DFT results

Cs4AgF5 (I4, #79) / HSE06 / theoretical band gap: 4.77 eV
AcAlF6 (R-3) / r2SCAN+rVV10 / theoretical band gap: 8.85 eV
KNiVF5 (C2/m, #12) / r2SCAN+rVV10 / theoretical band gap: 0.39 eV
YNi2Zn2 (I4/mmm, #139) / r2SCAN / theoretical band gap: 0.00 eV
ZrFeP (Pnma, #62) / r2SCAN / theoretical band gap: 0.00 eV
potassium hexafluoroarsenate (R-3, #148) / HSE06 / theoretical band gap: 8.15 eV
Ag5Cl7 (P-1), no spin / HSE06 / theoretical band gap: 0.65 eV
BiCdS2Cl (Pnma) / HSE06 / theoretical band gap: 2.79 eV